Calculated properties

alpha-Al₂O₃ (space group R3̄c, #167), lanthanum substituting for aluminum neighboring carbon substituting for aluminum, charge +2, C1 symmetry, local vibrational mode: the highest of 3 / RPBE at r2SCAN's lattice (remark: its lab check passed, but had no case like this) / harmonic frequency: 1416 cm⁻¹
interstitial H in amorphous InGaZnO4, 168-atom sample no. 4 / HISS + transition-state theory with r2SCAN prefactors (remark: a learned potential made the glass; the activation energy is too high, to judge by measurements) / Arrhenius pre-exponential of the diffusivity as log10(D0 in cm²/s), q = +1, T = 100–400 °C: -0.5
zinc-blende CdTe (space group F-43m), As on Te's site, net spin 1 μB at charge 0 and 0 μB at charge -1 / HSE06 (remark: one charge is never the lowest (negative U)) / (0/-) level relative to the valence band maximum: 0.15 eV / (0/-) level's depth below the conduction band minimum: 1.36 eV; vs expt.: CdTe (F-43m): defect level above the valence band 90 meV (polycrystal, for As, acceptor, low-temperature photoluminescence), defect level above the valence band 92 meV (for As, acceptor on Te site, 1s3/2 ground state)
(0001) surface of AlN with three fluorine atoms for every four outermost aluminum atoms, Si atom (bonded to 3 C and Cl) of intact adsorbed SiMe3Cl, 1.00 nm⁻² coverage / r2SCAN ΔSCF on r2SCAN+rVV10 geometries (remark: its lab check passed, but had no case like this; the slab has an unscreened polarization field; the slab's own field lowers the top's lines by roughly 0.55 eV against the substrate's; at best metastable, as a reacted form is lower; a bond of the surface opens) / Si 2p3/2 BE (vs. E_vac of the adsorbate-free surface, one-point calibration to experiment): 108.01 eV
AlTi₂N (space group P6₃/mmc, #194), beryllium substituting for nitrogen / optB86b-vdW on r2SCAN geometries (remark: not checked against measurements) / Be impurity formation energy, referenced to bulk Be and N₂: 5.71 eV
Ge, substitutional chromium, at the measured lattice, charge -1, spin 3/2, about C3v symmetry, nucleus: Ge with 4 Ge at 2.45 to 2.46 Å, 6.17 Å from the atom with the most spin, mean of 6 alike / HSE06 (remark: may be spin-contaminated; sensitive to the k-mesh) / N↑ − N↓ in the atom's Voronoi cell: -0.018 electrons / PAW-sphere s spin population of the atom: -0.001 electrons / p-orbital spin population in the atom's PAW sphere: -0.010 electrons / atomic d spin population ρd (PAW sphere): -0.001 electrons
V_O near the a-Al₂O₃/a-InGaZnO₄ interface, 2.5 Å deep in a-InGaZnO₄, measured from interface 2 / HISS (remark: one site in one model; one charge is only metastable; the defect moves or rebonds away from this site; a lower state of another sort isn't counted; a nearby site is lower; a lower structure may be missing; the same calculation in HSE06 missed its lab check) / ε(+2/+1) − E_VBM, a-InGaZnO₄: 5.41 eV
reaction Ru(PhEt)(chd)* → Ru(chd)* + PhEt* on Ru(0001) precovered with 3.8 NH per nm², 1.59 nm² cell, PhEt: ethylbenzene, chd: 1,3-cyclohexadiene / rev-vdW-DF2 (remark: this method missed its lab check on clean surfaces' barriers; any barrier to entering the layer is left out) / Ea,app (from the gas-phase reactant): -0.16 eV
sinoite (Si₂N₂O), hydrogen interstitial neighboring aluminum substituting for silicon, most favourable atomic arrangement for each defect charge / HSEsol (remark: the pair may not be bound; not checked against measurements) / (0/2-) level relative to the valence band maximum: 4.77 eV / pressure coefficient of the (0/-2) transition level relative to the valence band maximum: 26 meV/GPa / pressure derivative of the (0/-2) level depth below the conduction-band minimum: 33 meV/GPa
ordered Hf₀.₅Zr₀.₅O₂ (space group Pc, #7), nitrogen substituting for oxygen neighboring nitrogen substituting for oxygen, ordered alloy, lowest-energy configuration for each charge state / HSE06 (remark: the spin is unsure; not checked against measurements) / hydrostatic strain-induced shift in formation energy for charge state q = +2 at ΔV/V = -1.5%, with EF at the valence band maximum: 156 meV / hydrostatic strain-induced shift in formation energy for charge state q = +2 at ΔV/V = +1.5%, with EF at the valence band maximum: -163 meV / E_form(ε_biax = -2%) − E_form(ε_biax = 0), (001) plane, q = +2, EF = EV: 226 meV / E_form(ε_biax = +2%) − E_form(ε_biax = 0), (001) plane, q = +2, EF = EV: -230 meV / ΔEf (q = +2, EF = E_VBM) at -1% strain under uniaxial stress along [100]: 35 meV / ΔEf (q = +2, EF = E_VBM) at +1% strain under uniaxial stress along [100]: -34 meV
Al₃Ni₂ (space group P3̄m1, #164), unsupported (112̄0) film with a thickness of 1 nm, made, thickness of 5 atomic planes / PBEsol on rescaled r2SCAN geometries (remark: this method missed its lab check on elements' work functions) / work function: 4.80 eV
monoclinic HfO2 (space group P21/c), Pd on Hf's site, charge -1, spin 1/2, about C1 symmetry, nucleus: O with 1 Pd at 1.97 Å and 2 Hf at 2.05 to 2.07 Å, 1.97 Å from the atom with the most spin / HSE06 / p-orbital spin population in the atom's PAW sphere: 0.011 electrons
wurtzite-phase AlN (0001) layer between two grounded Ti-terminated TiN (111) contacts, 8 cation planes thick, rock-salt TiN strained to fit the film, abrupt single-domain model, with 1/3 N removed for each outermost cation at its top interface, polarized away from the top interface, planes counted from the interface that the polarization points away from / r2SCAN+rVV10 (remark: not checked against measurements) / local density of states at the Fermi energy in cation plane 7: 0.0018 per eV per cation / local density of states at the Fermi energy in cation plane 8: 0.0048 per eV per cation
4H-SiC (space group P6₃mc, #186), beryllium substituting for silicon neighboring arsenic substituting for silicon, 4H polytype, charge 0, spin 1/2, on the hexagonal site of Si and the quasi-cubic site of Si, about C1 symmetry, nucleus: Si with 4 C at 1.86 to 1.90 Å, 1.86 Å from the atom with the most spin, the highest in isotropic coupling's size of 3 such / DD-PBE0 on HSE06 geometries (remark: the isotropic part lacks core polarization) / Si-29 contact hyperfine constant: 25.6 MHz / ²⁹Si anisotropic hyperfine parameter b (with A∥ = a + 2b): -1.04 MHz
H diffusion along the coincidence interface of Ru(0001) with N-terminated WC-type TaN(0001), coincidence-site match of 16:13 surface cells, θ = 13.9°, TaN strain 2.2%, 2.2% / PBEsol (remark: the same calculation in r2SCAN missed its lab check; an idealized interface) / segregation energy relative to the most stable site in bulk Ru (negative = favourable): 0.01 eV
amorphous In-Zn oxide (In:Zn = 1:2), Zn atom (bonded to 4 O at 1.94 to 2.05 Å) (the higher in coupling of 2 such), defect-free, quenched sample 5 / HSE06 on r2SCAN geometries (remark: such values missed their lab check; a learned potential made the glass) / ⁶⁷Zn NMR quadrupolar coupling parameter C_Q: -12.2 MHz
Cl-modified W(110) (7.1 Cl nm⁻² added to the bare surface), recoil ejection of WCl2 from the surface, outward-normal kick to the whole WCl₂ group incl. shared ligands, 10 W-W and 4 Cl-W bonds to the surface, W 1.93 Å below the highest atom, 0.85 nm² cell, 0 K, single trajectory at 11.87 eV recoil / r2SCAN molecular dynamics / highest force resisting detachment of WCl₂ from the surface: 4.63 eV/Å / upward displacement of the WCl₂ at maximum restoring force: 1.08 Å / polar emission angle of WCl₂ on clearing the surface: 37 degrees / parallel kinetic energy E∥ of WCl₂ on clearing the surface: 0.20 eV / kinetic energy of WCl₂ in its center-of-mass frame as it clears the surface: 0.44 eV / slab kinetic energy as WCl₂ clears the surface: 0.85 eV
Hf₀.₅Zr₀.₅O₂ (polar orthorhombic, No. 29) doped with Ca and W on 3.12% and 3.12% of the cation sites respectively, stress-free, Hf₁₅Zr₁₅CaWO₆₄ SQS supercell, one configuration / LDA (remark: not checked against measurements) / a lattice parameter: 5.199 Å / b-axis lattice constant: 5.000 Å / unit-cell edge c: 5.020 Å
antipolar Hf₀.₅Zr₀.₅O₂, orthorhombic, SG 61 (Pbca), in-plane cell vectors of the polar phase's (011) plane scaled by 0% biaxial strain, own orientation of lowest energy, one special quasi-random Hf₁₆Zr₁₆O₆₄ cell / HSE06 on r2SCAN+rVV10 geometries (remark: not checked against measurements) / relative energy with respect to the ferroelectric Pca2_1 film: -10.2 meV per formula unit
O-deficient, Y-doped monoclinic HfO₂ (P21/c), 6.25% of cation sites holding Y and 1.56% of O sites empty for charge neutrality, in-plane cell vectors of the polar phase's (111) plane scaled by +3% biaxial strain, own orientation of lowest energy, one special quasi-random Hf₃₀Y₂O₆₃ cell / HSE06 on r2SCAN+rVV10 geometries (remark: not checked against measurements) / ΔE_HOMO relative to the polar Pca2_1 film, aligned at the anions: -0.17 eV / ΔEC relative to the polar Pca21 film (aligned at the anions): -0.06 eV
the reaction CN* → C* + N* on Sc/Si-terminated ScSi(010) (axes c < a < b) / rev-vdW-DF2 (remark: this method missed its lab check) / ETS − EIS, with the adsorbed reactant as initial state: 1.95 eV
amorphous indium gallium zinc oxide with an atomic ratio of In:Ga:Zn = 3:2:1, In atom (bonded to 5 O at 2.04 to 2.21 Å), defect-free quenched configuration #7 / r²SCAN (remark: such values missed their lab check, which had only other elements; a learned potential made the glass) / quadrupole coupling constant C_Q of ¹¹⁵In: 129 MHz / asymmetry ηQ of the quadrupole coupling tensor: 0.71
reactant complex of the gas-phase oxidative addition RhCp(CO) + H2S → RhHCp(SH)(CO), singlet state / PBE0-D3(BJ)//ωB97X-D3(BJ) (remark: not checked against measurements) / ΔH_298 with respect to the isolated reactants: -137.3 kJ mol⁻¹
gaseous ZrF4(PH3), name: tetrafluoro(phosphine)zirconium / binary-encounter-Bethe (BEB) theory on G0W0 levels//ωB97X-D3(BJ) (remark: not checked against measurements) / Maxwellian electron-impact ionization rate coefficient at Te = 2 eV: 7.9e-17 m³/s / Maxwellian electron-impact ionization rate coefficient at Te = 3 eV: 1e-15 m³/s / Maxwellian electron-impact ionization rate coefficient at Te = 5 eV: 9.7e-15 m³/s / Maxwellian electron-impact ionization rate coefficient at Te = 10 eV: 6.6e-14 m³/s